Computed values

When a neutral Mn vacancy (site 3 of 4) in Nb3WMn8 (P3m1) (36-atom cell) is calculated with HSEsol, the density of electronic states g(E) within roughly 0.4 eV on either side of the Fermi level is 0.807 states/eV per atom. When a neutral native Sr interstitial (Srᵢ) in Ge2 Pd1 Sr1 Zn1 (I4̄m2) (supercell of 25 atoms) is calculated with HSE06, the density of electronic states g(E) within roughly 0.4 eV on either side of the Fermi level is 0.235 states/eV per atom. We ran HSE12 on a Mg atom occupying a Sn lattice site (Mg_Sn) in Ba1 Ni2 Sb1 Sn1 (P4/nmm) (25% Mg substitution) and found that its density of electronic states g(E) within roughly 0.4 eV on either side of the Fermi level is 0.449 states/eV per atom. We ran v2-sregTM on a neutral Ru vacancy (V_Ru) (8-fold site) in Al4 Co1 Ru3 (P4/mmm) (supercell of 32 atoms) and found that its density of electronic states g(E) within roughly 0.4 eV on either side of the Fermi level is 0.637 states/eV per atom. We ran r²SCAN on Ge1 Ni1 Y1 (Pnma) and found that its density of electronic states g(E) within roughly 0.4 eV on either side of the Fermi level is 0.538 states/eV per atom. When an atomically thin sheet of Mo3 Nb2 Se10 is calculated with HISS, the density of electronic states g(E) within roughly 0.4 eV on either side of the Fermi level is 0.106 states/eV per atom. We ran vdW-DF-C09 on Se substituting for Cu in T′-La2CuO4 (I4/mmm) (1 in 5) and found that its density of electronic states g(E) within roughly 0.4 eV on either side of the Fermi level is 0.217 states/eV per atom. We ran PBEsol on Mo1 N4 Ta3 (P2/m) and found that its density of electronic states g(E) within roughly 0.4 eV on either side of the Fermi level is 0.342 states/eV per atom. When Si substituting for Al (site 3 of 3) in La2Au3Al4Ge (C222) (1 in 12) is calculated with HISS, the density of electronic states g(E) within roughly 0.4 eV on either side of the Fermi level is 0.290 states/eV per atom. We ran HSE06 on a neutral Ge antisite on the Te site (Ge_Te) (site 2 of 2) in Ga1 Ge3 Te4 Y8 (R3̄m) (supercell of 32 atoms) and found that its density of electronic states g(E) within roughly 0.4 eV on either side of the Fermi level is 0.398 states/eV per atom. We ran PBEsol on In1 S2 Se2 Ta2 (Cm) and found that its density of electronic states g(E) within roughly 0.4 eV on either side of the Fermi level is 0.388 states/eV per atom. When Cu1 V5 (C2/m) is calculated with MS-B86bl, the density of electronic states g(E) within roughly 0.4 eV on either side of the Fermi level is 1.151 states/eV per atom. When a Hf atom occupying a Ti lattice site (Hf_Ti) (next to 4 Co, 6 Ti and 4 W) in Co3 Ti4 W1 (P4/mmm) (site fraction 1/16) is calculated with BEEF-vdW, the density of electronic states g(E) within roughly 0.4 eV on either side of the Fermi level is 1.060 states/eV per atom. When a neutral Mo vacancy (V_Mo) in Mo1 Si1 (P4/nmm) (supercell of 32 atoms) is calculated with HISS, the density of electronic states g(E) within roughly 0.4 eV on either side of the Fermi level is 0.297 states/eV per atom. We ran LDA on a neutral Sc antisite on the Al site (Sc_Al) in Al4 Sc1 Ta1 (F4̄3m) (supercell of 24 atoms) and found that its density of electronic states g(E) within roughly 0.4 eV on either side of the Fermi level is 0.467 states/eV per atom. We ran PBEsol on a neutral Al-on-Ir antisite in IrAl2O6 (P42/mnm) (36-atom cell) and found that its density of electronic states g(E) within roughly 0.4 eV on either side of the Fermi level is 0.423 states/eV per atom. We ran LDA on a Co atom occupying a Ni lattice site (Co_Ni) in N2 Ni1 Y2 (I4/mmm) (site fraction 1/5) and found that its density of electronic states g(E) within roughly 0.4 eV on either side of the Fermi level is 0.357 states/eV per atom, its degree of spin polarisation around EF is -20.82 %, its total magnetic moment per cell is 1.247 μ_B and its max. atomic spin moment ms is 1.098 μ_B. We ran HSE06 on Bi1 Mo1 Ti2 (P4/mmm) and found that its density of electronic states g(E) within roughly 0.4 eV on either side of the Fermi level is 0.511 states/eV per atom. When Ge1 Ir1 Mn2 Sc3 Sn2 (Pm) is calculated with PBEsol, the density of electronic states g(E) within roughly 0.4 eV on either side of the Fermi level is 0.716 states/eV per atom, the degree of spin polarisation around EF is -31.88 %, the max. atomic spin moment ms is 2.829 μ_B and the mixing enthalpy with respect to Amm2 Sc₃Mn₂IrGe₃ and Amm2 Sc₃Mn₂IrSn₃ is 17.68 meV per atom. When Pb substituting for Nb (4-fold site) in Nb5Si3 (Fmmm) (1 in 20) is calculated with r2SCAN+rVV10, the density of electronic states g(E) within roughly 0.4 eV on either side of the Fermi level is 0.426 states/eV per atom. We ran r2SCAN+SOC on an Au atom occupying a Cd lattice site (Au_Cd) (site 2 of 3) in Cd5 Hg1 O6 (C2/m) (site fraction 1/15) and found that its density of electronic states g(E) within roughly 0.4 eV on either side of the Fermi level is 0.079 states/eV per atom. When a neutral Hf-on-Rh antisite in Hf2Rh (Fd-3m) (24-atom cell) is calculated with HSE06, the density of electronic states g(E) within roughly 0.4 eV on either side of the Fermi level is 0.614 states/eV per atom. When a Cd atom occupying a Ta lattice site (Cd_Ta) (site 2 of 2) in 6R-tantalum disulfide (site fraction 1/8) is calculated with rVV10, the density of electronic states g(E) within roughly 0.4 eV on either side of the Fermi level is 0.460 states/eV per atom. We ran LDA on a neutral C vacancy (V_C) in MAX-phase Ti₂CGe (supercell of 32 atoms) and found that its density of electronic states g(E) within roughly 0.4 eV on either side of the Fermi level is 0.515 states/eV per atom.